Relaxed structures from a DFT study of Sc on Ta's site at the 1/2⟨111⟩ 71° mixed dislocation in Ta (Im-3m)

They can include metastable forms and reference structures, such as a clean host or a free molecule. Learned potentials proposed many of the starting structures, and made any amorphous part.

The defect in the dipole's cell (ScTa413), relaxed in PBEsol with the first 225 atoms held:
414
Lattice="30.8487 0 -0.4737 1.2608 27.9065 0.4453 0 0 8.5265" pbc="T T T"
Ta 18.21 3.347 -0.18
Ta 26.488 3.178 -0.105
Ta 22.396 5.496 -0.124
Ta 30.56 5.538 -0.113
Ta 26.447 7.771 -0.126
Ta 18.468 7.927 -0.065
Ta 14.782 10.532 0.032
Ta 14.874 15.332 0.028
Ta 7.152 10.682 0.148
Ta 10.999 13.112 0.087
Ta 3.541 8.005 0.234
Ta 10.897 8.396 0.165
Ta 4.018 3.467 0.433
Ta 8.194 5.916 0.442
Ta 8.321 1.388 0.553
Ta 16.731 1.161 0.71
Ta 12.544 3.618 0.685
Ta 20.988 3.244 0.791
Ta 25.112 5.465 0.83
Ta 16.938 5.655 0.817
Ta 29.119 7.811 0.797
Ta 29.246 3.231 0.864
Ta 21.11 7.844 0.857
Ta 17.312 10.373 0.935
Ta 13.34 8.198 1.018
Ta 13.573 13.009 0.996
Ta 13.613 17.757 0.997
Ta 9.647 20.142 1.04
Ta 13.698 22.417 1.038
Ta 9.606 24.735 1.019
Ta 5.402 26.893 0.951
Ta 6.077 8.172 1.098
Ta 9.707 10.812 1.052
Ta 9.69 15.467 1.05
Ta 13.751 26.983 1.077
Ta 2.459 5.63 1.303
Ta 2.677 1.157 1.415
Ta 6.875 3.611 1.431
Ta 11.108 1.388 1.567
Ta 19.551 1.027 1.691
Ta 15.388 3.482 1.689
Ta 11.217 5.923 1.664
Ta 23.741 3.183 1.763
Ta 27.831 5.48 1.782
Ta 19.676 5.563 1.765
Ta 23.771 7.785 1.788
Ta 19.88 10.25 1.843
Ta 15.867 8.04 1.885
Ta 8.526 8.387 1.937
Ta 16.119 12.861 1.906
Ta 16.213 17.662 1.913
Ta 8.203 26.988 1.936
Ta 12.26 10.707 1.957
Ta 8.401 13.1 2.016
Ta 12.291 15.434 1.957
Ta 8.356 17.796 2.011
Ta 12.322 20.127 1.968
Ta 16.417 22.349 1.992
Ta 8.263 22.433 1.974
Ta 12.353 24.729 1.994
Ta 4.626 10.489 2.079
Ta 16.543 26.885 2.065
Ta 0.925 7.888 2.187
Ta 1.184 3.33 2.306
Ta 5.258 5.752 2.266
Ta 5.515 1.293 2.397
Ta 9.711 3.66 2.478
Ta 13.907 1.295 2.568
Ta 26.488 3.178 2.737
Ta 18.21 3.347 2.662
Ta 22.396 5.496 2.718
Ta 30.56 5.538 2.73
Ta 14.147 5.773 2.69
Ta 26.447 7.771 2.716
Ta 18.468 7.927 2.778
Ta 14.782 10.532 2.874
Ta 10.998 13.112 2.929
Ta 14.874 15.332 2.871
Ta 10.988 17.809 2.925
Ta 14.983 20.069 2.899
Ta 10.982 22.448 2.926
Ta 6.848 24.683 2.892
Ta 10.978 27.022 2.926
Ta 10.897 8.396 3.007
Ta 7.152 10.682 2.99
Ta 15.106 24.668 2.965
Ta 3.541 8.005 3.076
Ta 4.018 3.467 3.275
Ta 8.194 5.916 3.284
Ta 8.321 1.388 3.396
Ta 12.544 3.618 3.527
Ta 16.731 1.161 3.552
Ta 20.988 3.244 3.633
Ta 29.119 7.81 3.639
Ta 29.246 3.231 3.706
Ta 25.112 5.465 3.672
Ta 16.938 5.655 3.659
Ta 21.11 7.844 3.699
Ta 17.312 10.373 3.777
Ta 13.573 13.009 3.838
Ta 13.613 17.757 3.839
Ta 5.402 26.893 3.793
Ta 6.078 8.172 3.94
Ta 13.341 8.199 3.86
Ta 9.707 10.812 3.894
Ta 9.69 15.466 3.893
Ta 9.647 20.142 3.882
Ta 13.698 22.417 3.88
Ta 9.606 24.735 3.861
Ta 13.751 26.983 3.919
Ta 2.459 5.63 4.145
Ta 2.677 1.157 4.257
Ta 6.875 3.611 4.273
Ta 11.108 1.388 4.409
Ta 19.551 1.027 4.533
Ta 15.388 3.482 4.531
Ta 11.216 5.923 4.506
Ta 23.74 3.183 4.605
Ta 27.831 5.48 4.624
Ta 19.676 5.563 4.607
Ta 23.771 7.785 4.63
Ta 15.867 8.04 4.727
Ta 19.88 10.25 4.685
Ta 16.119 12.861 4.748
Ta 8.527 8.387 4.779
Ta 12.26 10.707 4.799
Ta 12.291 15.434 4.799
Ta 16.213 17.662 4.755
Ta 12.322 20.127 4.81
Ta 16.417 22.349 4.834
Ta 8.263 22.433 4.816
Ta 12.353 24.729 4.836
Ta 8.203 26.988 4.778
Ta 4.626 10.489 4.921
Ta 8.401 13.1 4.858
Ta 8.356 17.796 4.853
Ta 16.543 26.885 4.907
Ta 0.925 7.888 5.029
Ta 1.184 3.33 5.148
Ta 5.258 5.752 5.108
Ta 5.515 1.293 5.239
Ta 9.711 3.66 5.32
Ta 13.907 1.295 5.41
Ta 18.21 3.347 5.504
Ta 14.147 5.773 5.532
Ta 26.488 3.178 5.58
Ta 22.396 5.496 5.561
Ta 30.56 5.538 5.572
Ta 26.447 7.771 5.558
Ta 18.468 7.927 5.62
Ta 14.782 10.532 5.716
Ta 14.874 15.332 5.713
Ta 14.984 20.069 5.741
Ta 6.848 24.683 5.734
Ta 10.897 8.396 5.849
Ta 7.152 10.682 5.833
Ta 10.999 13.113 5.771
Ta 10.988 17.809 5.767
Ta 10.982 22.448 5.768
Ta 15.106 24.668 5.807
Ta 10.978 27.022 5.768
Ta 3.541 8.005 5.918
Ta 4.018 3.467 6.117
Ta 8.194 5.916 6.127
Ta 8.321 1.388 6.238
Ta 16.731 1.161 6.394
Ta 12.544 3.618 6.369
Ta 20.988 3.244 6.476
Ta 29.246 3.231 6.548
Ta 25.112 5.465 6.514
Ta 16.938 5.655 6.501
Ta 21.11 7.843 6.541
Ta 29.119 7.811 6.482
Ta 17.312 10.373 6.619
Ta 5.402 26.893 6.635
Ta 13.341 8.198 6.702
Ta 9.707 10.812 6.736
Ta 13.573 13.009 6.68
Ta 9.69 15.467 6.735
Ta 13.613 17.757 6.681
Ta 9.647 20.142 6.724
Ta 13.698 22.417 6.722
Ta 9.606 24.735 6.703
Ta 6.077 8.172 6.782
Ta 13.751 26.983 6.761
Ta 2.459 5.63 6.987
Ta 2.677 1.157 7.099
Ta 6.875 3.611 7.115
Ta 11.108 1.388 7.251
Ta 11.217 5.923 7.347
Ta 19.551 1.027 7.376
Ta 23.741 3.183 7.447
Ta 15.388 3.482 7.373
Ta 19.676 5.563 7.45
Ta 27.831 5.48 7.467
Ta 23.771 7.785 7.473
Ta 19.88 10.25 7.527
Ta 15.867 8.04 7.57
Ta 8.527 8.387 7.621
Ta 12.26 10.707 7.641
Ta 16.119 12.861 7.591
Ta 12.291 15.434 7.642
Ta 16.213 17.662 7.598
Ta 8.203 26.988 7.62
Ta 8.401 13.1 7.7
Ta 8.356 17.796 7.695
Ta 12.322 20.127 7.653
Ta 16.417 22.349 7.676
Ta 8.263 22.433 7.659
Ta 12.353 24.729 7.678
Ta 16.543 26.885 7.75
Ta 4.626 10.49 7.763
Ta 0.925 7.888 7.871
Ta 1.184 3.33 7.99
Ta 5.258 5.752 7.95
Ta 5.515 1.293 8.081
Ta 9.712 3.66 8.162
Ta 13.907 1.295 8.252
Ta 14.147 5.772 8.374
Ta 10.988 17.809 8.61
Ta 14.983 20.069 8.584
Ta 10.982 22.448 8.611
Ta 6.848 24.683 8.577
Ta 15.106 24.668 8.65
Ta 10.978 27.022 8.611
Ta 22.342 0.93 -0.162
Ta 30.354 10.194 -0.191
Ta 30.259 14.946 -0.199
Ta 22.479 10.153 -0.083
Ta 26.403 12.441 -0.138
Ta 22.517 14.902 -0.085
Ta 30.693 1.021 -0.037
Ta 18.66 12.713 -0.026
Ta 7.091 15.406 0.147
Ta 19.155 22.257 0.099
Ta 3.28 12.8 0.207
Ta 23.548 24.292 0.231
Ta 19.362 26.751 0.205
Ta 27.771 26.531 0.361
Ta 27.928 22.03 0.485
Ta 25.192 19.497 0.733
Ta 25.115 0.893 0.831
Ta 25.104 10.102 0.831
Ta 29.002 12.504 0.768
Ta 25.089 14.785 0.829
Ta 28.933 17.238 0.777
Ta 21.218 12.58 0.885
Ta 17.432 15.199 0.94
Ta 21.311 17.378 0.883
Ta 17.623 19.984 0.979
Ta 5.533 22.373 1.026
Ta 1.233 24.449 0.956
Ta 5.829 12.969 1.112
Ta 5.739 17.719 1.103
Ta 1.707 19.907 1.147
Ta 21.94 22.141 1.069
Ta 17.884 24.564 1.095
Ta 2.087 10.319 1.183
Ta 1.96 15.112 1.177
Ta 22.187 26.617 1.189
Ta 26.384 24.254 1.28
Ta 30.583 26.625 1.361
Ta 30.84 22.166 1.492
Ta 27.737 10.116 1.746
Ta 27.688 14.81 1.738
Ta 31.46 17.424 1.673
Ta 27.892 0.927 1.822
Ta 23.8 12.476 1.8
Ta 19.972 15.049 1.85
Ta 23.837 17.198 1.793
Ta 27.55 19.555 1.85
Ta 20.223 19.87 1.874
Ta 4.063 24.583 1.924
Ta 4.314 20.022 2.04
Ta 0.729 12.637 2.147
Ta 4.513 15.278 2.081
Ta 24.872 21.987 2.089
Ta 20.704 24.43 2.069
Ta 24.985 26.523 2.191
Ta 29.228 24.315 2.328
Ta 30.261 14.944 2.646
Ta 22.342 0.929 2.679
Ta 30.353 10.194 2.651
Ta 26.402 12.442 2.705
Ta 26.386 17.097 2.702
Ta 22.744 19.709 2.737
Ta 30.008 19.741 2.659
Ta 30.694 1.023 2.806
Ta 22.479 10.154 2.759
Ta 18.659 12.712 2.816
Ta 22.517 14.902 2.759
Ta 18.78 17.539 2.823
Ta 2.571 26.758 2.816
Ta 2.787 22.285 2.926
Ta 19.157 22.255 2.943
Ta 3.281 12.8 3.05
Ta 7.091 15.406 2.989
Ta 3.155 17.593 3.046
Ta 6.974 20.102 2.957
Ta 19.362 26.75 3.047
Ta 23.551 24.293 3.071
Ta 27.773 26.533 3.204
Ta 27.922 22.018 3.312
Ta 29 12.507 3.609
Ta 28.932 17.237 3.611
Ta 25.184 19.51 3.572
Ta 25.114 0.894 3.673
Ta 25.105 10.101 3.674
Ta 21.217 12.578 3.728
Ta 25.094 14.795 3.668
Ta 21.309 17.374 3.723
Ta 17.432 15.199 3.782
Ta 17.624 19.985 3.821
Ta 1.232 24.448 3.797
Ta 5.739 17.719 3.945
Ta 21.952 22.14 3.912
Ta 5.535 22.373 3.867
Ta 17.884 24.564 3.937
Ta 2.087 10.318 4.025
Ta 5.829 12.969 3.954
Ta 1.961 15.116 4.019
Ta 1.701 19.907 3.993
Ta 22.187 26.616 4.031
Ta 26.382 24.261 4.122
Ta 30.582 26.624 4.203
Ta 30.843 22.163 4.333
Ta 31.458 17.423 4.519
Ta 27.737 10.116 4.587
Ta 23.8 12.477 4.641
Ta 27.694 14.809 4.581
Ta 23.83 17.2 4.637
Ta 27.891 0.927 4.664
Ta 19.973 15.05 4.692
Ta 27.542 19.55 4.659
Ta 20.233 19.87 4.717
Ta 4.061 24.583 4.766
Ta 4.514 15.278 4.923
Ta 4.317 20.024 4.881
Ta 24.904 21.991 4.942
Ta 20.707 24.429 4.912
Ta 0.729 12.637 4.989
Ta 24.982 26.528 5.032
Ta 29.225 24.311 5.169
Ta 22.341 0.93 5.522
Ta 30.354 10.194 5.493
Ta 26.402 12.441 5.546
Ta 30.265 14.939 5.486
Ta 26.379 17.092 5.535
Ta 30.015 19.748 5.5
Ta 30.693 1.022 5.648
Ta 22.48 10.154 5.601
Ta 22.518 14.899 5.602
Ta 22.756 19.711 5.588
Ta 18.659 12.712 5.658
Ta 18.782 17.54 5.665
Ta 2.569 26.758 5.658
Ta 7.092 15.407 5.831
Ta 6.973 20.102 5.8
Ta 2.789 22.283 5.768
Ta 19.157 22.254 5.783
Ta 3.279 12.801 5.892
Ta 3.155 17.595 5.886
Ta 23.549 24.295 5.914
Ta 19.363 26.75 5.889
Ta 27.77 26.533 6.047
Ta 27.904 22.038 6.124
Ta 28.939 17.224 6.443
Ta 25.188 19.511 6.401
Ta 25.114 0.893 6.516
Ta 25.105 10.101 6.516
Ta 29.001 12.505 6.452
Ta 25.093 14.792 6.511
Ta 21.217 12.579 6.57
Ta 17.432 15.199 6.624
Ta 21.312 17.375 6.569
Ta 1.23 24.445 6.642
Ta 17.625 19.984 6.662
Ta 5.534 22.375 6.71
Ta 5.828 12.97 6.795
Ta 5.739 17.718 6.788
Ta 1.703 19.907 6.836
Ta 21.944 22.141 6.754
Ta 17.884 24.564 6.779
Ta 2.087 10.318 6.867
Ta 1.963 15.116 6.864
Ta 22.187 26.617 6.873
Ta 26.378 24.255 6.962
Ta 30.581 26.622 7.045
Ta 30.814 22.15 7.178
Ta 27.737 10.115 7.43
Ta 27.691 14.802 7.423
Ta 31.455 17.426 7.36
Ta 27.892 0.927 7.506
Ta 23.8 12.475 7.482
Ta 19.972 15.049 7.534
Ta 23.843 17.204 7.478
Sc 27.555 19.562 7.515
Ta 20.224 19.87 7.56
Ta 4.062 24.584 7.608
Ta 4.32 20.025 7.722
Ta 0.729 12.637 7.833
Ta 4.515 15.278 7.765
Ta 24.87 21.988 7.782
Ta 20.705 24.432 7.754
Ta 24.984 26.525 7.874
Ta 29.22 24.31 8.013
Ta 26.382 17.067 8.394
Ta 22.754 19.715 8.426
Ta 30.039 19.742 8.376
Ta 18.78 17.538 8.507
Ta 2.569 26.757 8.499
Ta 6.975 20.102 8.643
Ta 2.785 22.288 8.607
Ta 3.154 17.591 8.726

The defect in the dipole's cell (ScTa413), relaxed in PBEsol with the first 222 atoms held:
414
Lattice="30.8487 0 -0.4737 1.2608 27.9065 0.4453 0 0 8.5265" pbc="T T T"
Ta 18.21 3.347 -0.18
Ta 26.488 3.178 -0.105
Ta 22.396 5.496 -0.124
Ta 30.56 5.538 -0.113
Ta 26.447 7.771 -0.126
Ta 18.468 7.927 -0.065
Ta 30.692 1.021 -0.037
Ta 14.782 10.532 0.032
Ta 7.152 10.682 0.148
Ta 10.999 13.112 0.087
Ta 7.092 15.407 0.147
Ta 3.541 8.005 0.234
Ta 10.897 8.396 0.165
Ta 4.018 3.467 0.433
Ta 8.194 5.916 0.442
Ta 8.321 1.388 0.553
Ta 16.731 1.161 0.71
Ta 12.544 3.618 0.685
Ta 20.988 3.244 0.791
Ta 25.112 5.465 0.83
Ta 16.938 5.655 0.817
Ta 29.119 7.811 0.797
Ta 29.246 3.231 0.864
Ta 21.11 7.844 0.857
Ta 17.312 10.373 0.935
Ta 13.34 8.198 1.018
Ta 13.573 13.009 0.996
Ta 13.613 17.757 0.997
Ta 9.647 20.142 1.04
Ta 5.534 22.376 1.026
Ta 13.698 22.417 1.038
Ta 9.606 24.735 1.019
Ta 5.402 26.893 0.951
Ta 6.077 8.172 1.098
Ta 9.707 10.812 1.052
Ta 5.829 12.969 1.112
Ta 9.69 15.467 1.05
Ta 5.74 17.719 1.105
Ta 13.751 26.983 1.077
Ta 2.086 10.318 1.183
Ta 2.459 5.63 1.303
Ta 2.677 1.157 1.415
Ta 6.875 3.611 1.431
Ta 11.108 1.388 1.567
Ta 15.388 3.482 1.689
Ta 11.217 5.923 1.664
Ta 23.741 3.183 1.763
Ta 27.831 5.48 1.782
Ta 19.676 5.563 1.765
Ta 23.771 7.785 1.788
Ta 15.867 8.04 1.885
Ta 8.526 8.387 1.937
Ta 8.203 26.988 1.936
Ta 12.26 10.707 1.957
Ta 8.401 13.1 2.016
Ta 12.291 15.434 1.957
Ta 8.356 17.796 2.011
Ta 12.322 20.127 1.968
Ta 8.263 22.433 1.974
Ta 12.353 24.729 1.994
Ta 4.626 10.489 2.079
Ta 16.543 26.885 2.065
Ta 0.925 7.888 2.187
Ta 1.184 3.33 2.306
Ta 5.258 5.752 2.266
Ta 5.515 1.293 2.397
Ta 9.711 3.66 2.478
Ta 13.907 1.295 2.568
Ta 26.488 3.178 2.737
Ta 18.21 3.347 2.662
Ta 22.396 5.496 2.718
Ta 30.56 5.538 2.73
Ta 14.147 5.773 2.69
Ta 26.447 7.771 2.716
Ta 30.692 1.021 2.806
Ta 18.468 7.927 2.778
Ta 14.782 10.532 2.874
Ta 10.998 13.112 2.929
Ta 10.988 17.809 2.925
Ta 10.982 22.448 2.926
Ta 6.848 24.683 2.892
Ta 10.978 27.022 2.926
Ta 10.897 8.396 3.007
Ta 7.152 10.682 2.99
Ta 7.092 15.407 2.989
Ta 6.974 20.103 2.959
Ta 3.541 8.005 3.076
Ta 4.018 3.467 3.275
Ta 8.194 5.916 3.284
Ta 8.321 1.388 3.396
Ta 12.544 3.618 3.527
Ta 16.731 1.161 3.552
Ta 20.988 3.244 3.633
Ta 29.119 7.81 3.639
Ta 29.246 3.231 3.706
Ta 25.112 5.465 3.672
Ta 16.938 5.655 3.659
Ta 21.11 7.844 3.699
Ta 17.312 10.373 3.777
Ta 13.573 13.009 3.838
Ta 13.613 17.757 3.839
Ta 5.402 26.893 3.793
Ta 6.078 8.172 3.94
Ta 13.341 8.199 3.86
Ta 9.707 10.812 3.894
Ta 9.69 15.466 3.893
Ta 5.74 17.719 3.947
Ta 9.647 20.142 3.882
Ta 5.534 22.376 3.869
Ta 13.698 22.417 3.88
Ta 9.606 24.735 3.861
Ta 13.751 26.983 3.919
Ta 2.086 10.318 4.026
Ta 5.829 12.969 3.954
Ta 2.459 5.63 4.145
Ta 2.677 1.157 4.257
Ta 6.875 3.611 4.273
Ta 11.108 1.388 4.409
Ta 15.388 3.482 4.531
Ta 11.216 5.923 4.506
Ta 23.74 3.183 4.605
Ta 27.831 5.48 4.624
Ta 19.676 5.563 4.607
Ta 23.771 7.785 4.63
Ta 15.867 8.04 4.727
Ta 8.527 8.387 4.779
Ta 12.26 10.707 4.799
Ta 12.291 15.434 4.799
Ta 12.322 20.127 4.81
Ta 8.263 22.433 4.816
Ta 12.353 24.729 4.836
Ta 8.203 26.988 4.778
Ta 4.626 10.489 4.921
Ta 8.401 13.1 4.858
Ta 8.356 17.796 4.853
Ta 16.543 26.885 4.907
Ta 0.925 7.888 5.029
Ta 1.184 3.33 5.148
Ta 5.258 5.752 5.108
Ta 5.515 1.293 5.239
Ta 9.711 3.66 5.32
Ta 13.907 1.295 5.41
Ta 18.21 3.347 5.504
Ta 14.147 5.773 5.532
Ta 30.692 1.021 5.648
Ta 26.488 3.178 5.58
Ta 22.396 5.496 5.561
Ta 30.56 5.538 5.572
Ta 26.447 7.771 5.558
Ta 18.468 7.927 5.62
Ta 14.782 10.532 5.716
Ta 6.848 24.683 5.734
Ta 10.897 8.396 5.849
Ta 7.152 10.682 5.833
Ta 10.999 13.113 5.771
Ta 7.092 15.407 5.831
Ta 10.988 17.809 5.767
Ta 6.974 20.103 5.801
Ta 10.982 22.448 5.768
Ta 10.978 27.022 5.768
Ta 3.541 8.005 5.918
Ta 4.018 3.467 6.117
Ta 8.194 5.916 6.127
Ta 8.321 1.388 6.238
Ta 16.731 1.161 6.394
Ta 12.544 3.618 6.369
Ta 20.988 3.244 6.476
Ta 29.246 3.231 6.548
Ta 25.112 5.465 6.514
Ta 16.938 5.655 6.501
Ta 21.11 7.843 6.541
Ta 29.119 7.811 6.482
Ta 17.312 10.373 6.619
Ta 5.402 26.893 6.635
Ta 13.341 8.198 6.702
Ta 9.707 10.812 6.736
Ta 13.573 13.009 6.68
Ta 9.69 15.467 6.735
Ta 13.613 17.757 6.681
Ta 9.647 20.142 6.724
Ta 5.534 22.376 6.711
Ta 13.698 22.417 6.722
Ta 9.606 24.735 6.703
Ta 6.077 8.172 6.782
Ta 5.829 12.969 6.796
Ta 5.74 17.719 6.789
Ta 13.751 26.983 6.761
Ta 2.086 10.318 6.868
Ta 2.459 5.63 6.987
Ta 2.677 1.157 7.099
Ta 6.875 3.611 7.115
Ta 11.108 1.388 7.251
Ta 11.217 5.923 7.347
Ta 23.741 3.183 7.447
Ta 15.388 3.482 7.373
Ta 19.676 5.563 7.45
Ta 27.831 5.48 7.467
Ta 23.771 7.785 7.473
Ta 15.867 8.04 7.57
Ta 8.527 8.387 7.621
Ta 12.26 10.707 7.641
Ta 12.291 15.434 7.642
Ta 8.203 26.988 7.62
Ta 8.401 13.1 7.7
Ta 8.356 17.796 7.695
Ta 12.322 20.127 7.653
Ta 8.263 22.433 7.659
Ta 12.353 24.729 7.678
Ta 16.543 26.885 7.75
Ta 4.626 10.49 7.763
Ta 0.925 7.888 7.871
Ta 1.184 3.33 7.99
Ta 5.258 5.752 7.95
Ta 5.515 1.293 8.081
Ta 9.712 3.66 8.162
Ta 13.907 1.295 8.252
Ta 14.147 5.772 8.374
Ta 10.988 17.809 8.61
Ta 6.974 20.103 8.643
Ta 10.982 22.448 8.611
Ta 6.848 24.683 8.577
Ta 10.978 27.022 8.611
Ta 22.342 0.931 -0.163
Ta 30.353 10.193 -0.191
Ta 30.265 14.944 -0.194
Ta 22.479 10.155 -0.083
Ta 26.401 12.441 -0.135
Ta 22.523 14.904 -0.082
Ta 18.66 12.713 -0.025
Ta 14.874 15.332 0.029
Ta 19.157 22.261 0.102
Ta 3.28 12.8 0.208
Ta 23.548 24.302 0.227
Ta 19.361 26.751 0.204
Ta 27.774 26.527 0.361
Ta 27.901 21.995 0.468
Sc 25.203 19.553 0.74
Ta 25.117 0.894 0.829
Ta 25.104 10.101 0.832
Ta 29.002 12.503 0.769
Ta 25.093 14.788 0.83
Ta 28.929 17.23 0.772
Ta 21.217 12.581 0.885
Ta 17.433 15.199 0.941
Ta 21.321 17.38 0.883
Ta 17.623 19.985 0.984
Ta 1.227 24.447 0.954
Ta 21.968 22.127 1.062
Ta 17.883 24.565 1.095
Ta 1.964 15.113 1.179
Ta 1.705 19.908 1.151
Ta 22.184 26.62 1.188
Ta 26.386 24.257 1.28
Ta 30.578 26.621 1.36
Ta 30.836 22.163 1.487
Ta 19.549 1.029 1.691
Ta 27.736 10.115 1.746
Ta 27.691 14.805 1.743
Ta 31.464 17.42 1.675
Ta 27.892 0.926 1.82
Ta 19.879 10.25 1.843
Ta 23.801 12.476 1.799
Ta 19.973 15.052 1.85
Ta 23.833 17.197 1.808
Ta 16.119 12.862 1.907
Ta 16.213 17.661 1.915
Ta 27.573 19.519 1.854
Ta 20.225 19.87 1.874
Ta 4.06 24.583 1.924
Ta 4.319 20.025 2.043
Ta 16.418 22.349 1.993
Ta 0.73 12.635 2.148
Ta 4.515 15.278 2.083
Ta 24.872 22.033 2.126
Ta 20.702 24.429 2.065
Ta 24.988 26.533 2.188
Ta 29.219 24.303 2.327
Ta 30.264 14.94 2.646
Ta 22.342 0.932 2.679
Ta 30.353 10.194 2.651
Ta 26.402 12.441 2.708
Ta 26.392 17.093 2.717
Ta 22.751 19.719 2.738
Ta 30.01 19.74 2.653
Ta 22.479 10.155 2.759
Ta 18.66 12.714 2.817
Ta 22.518 14.898 2.761
Ta 18.782 17.538 2.824
Ta 2.567 26.757 2.815
Ta 14.874 15.332 2.871
Ta 14.984 20.068 2.9
Ta 2.783 22.281 2.926
Ta 19.153 22.256 2.941
Ta 3.155 17.596 3.046
Ta 15.106 24.668 2.965
Ta 19.362 26.751 3.045
Ta 3.281 12.799 3.051
Ta 23.543 24.304 3.071
Ta 27.776 26.53 3.203
Ta 27.873 21.999 3.309
Ta 29.002 12.505 3.61
Ta 28.943 17.226 3.613
Ta 25.218 19.543 3.593
Ta 25.117 0.894 3.671
Ta 25.104 10.102 3.675
Ta 21.218 12.581 3.729
Ta 25.09 14.795 3.672
Ta 21.319 17.379 3.725
Ta 17.433 15.2 3.783
Ta 17.626 19.984 3.824
Ta 1.225 24.445 3.796
Ta 21.938 22.142 3.908
Ta 17.883 24.565 3.936
Ta 1.964 15.113 4.021
Ta 1.696 19.907 3.994
Ta 22.183 26.621 4.03
Ta 26.381 24.262 4.12
Ta 30.578 26.62 4.202
Ta 30.83 22.162 4.329
Ta 19.548 1.029 4.533
Ta 31.467 17.42 4.521
Ta 27.736 10.115 4.588
Ta 23.801 12.478 4.642
Ta 27.691 14.809 4.585
Ta 23.841 17.21 4.639
Ta 27.892 0.925 4.663
Ta 19.879 10.25 4.685
Ta 16.119 12.861 4.749
Ta 19.975 15.052 4.694
Ta 27.575 19.518 4.683
Ta 20.228 19.87 4.717
Ta 16.213 17.662 4.758
Ta 16.417 22.347 4.835
Ta 4.059 24.583 4.766
Ta 4.515 15.278 4.924
Ta 4.318 20.026 4.885
Ta 24.857 22.011 4.938
Ta 20.7 24.432 4.91
Ta 0.73 12.634 4.99
Ta 24.985 26.532 5.031
Ta 29.217 24.3 5.169
Ta 22.341 0.932 5.521
Ta 30.354 10.193 5.493
Ta 26.402 12.442 5.549
Ta 30.265 14.943 5.488
Ta 30.021 19.739 5.503
Ta 22.479 10.155 5.602
Ta 22.52 14.903 5.601
Ta 26.385 17.096 5.551
Ta 22.759 19.712 5.577
Ta 18.659 12.713 5.659
Ta 14.874 15.332 5.714
Ta 18.782 17.536 5.663
Ta 14.984 20.068 5.743
Ta 2.568 26.757 5.657
Ta 2.784 22.282 5.767
Ta 19.155 22.258 5.782
Ta 15.106 24.668 5.807
Ta 3.281 12.799 5.893
Ta 3.157 17.596 5.887
Ta 23.541 24.308 5.912
Ta 19.359 26.752 5.887
Ta 27.773 26.525 6.044
Ta 27.903 21.995 6.161
Ta 25.209 19.544 6.407
Ta 25.117 0.894 6.513
Ta 25.104 10.102 6.516
Ta 29.002 12.504 6.452
Ta 25.096 14.796 6.515
Ta 28.936 17.224 6.457
Ta 21.217 12.581 6.57
Ta 17.434 15.2 6.626
Ta 21.316 17.379 6.57
Ta 1.228 24.446 6.638
Ta 17.63 19.983 6.665
Ta 21.942 22.144 6.748
Ta 1.705 19.907 6.837
Ta 17.882 24.565 6.779
Ta 1.965 15.113 6.864
Ta 22.182 26.622 6.873
Ta 26.38 24.255 6.962
Ta 30.579 26.62 7.044
Ta 30.84 22.163 7.172
Ta 19.549 1.028 7.376
Ta 27.737 10.115 7.43
Ta 27.696 14.798 7.425
Ta 31.466 17.423 7.362
Ta 27.892 0.926 7.505
Ta 19.879 10.25 7.528
Ta 23.8 12.475 7.484
Ta 19.976 15.049 7.536
Ta 23.838 17.21 7.473
Ta 27.569 19.507 7.52
Ta 16.119 12.862 7.591
Ta 16.214 17.663 7.599
Ta 20.222 19.87 7.563
Ta 4.06 24.583 7.609
Ta 4.32 20.025 7.726
Ta 16.419 22.346 7.677
Ta 0.729 12.636 7.832
Ta 4.516 15.278 7.767
Ta 24.851 22.022 7.765
Ta 20.701 24.433 7.751
Ta 24.986 26.53 7.874
Ta 29.22 24.3 8.01
Ta 30.012 19.744 8.342
Ta 26.388 17.066 8.386
Ta 22.728 19.711 8.387
Ta 18.783 17.534 8.511
Ta 2.568 26.757 8.499
Ta 14.983 20.068 8.584
Ta 2.785 22.284 8.61
Ta 15.106 24.667 8.649
Ta 3.157 17.595 8.73
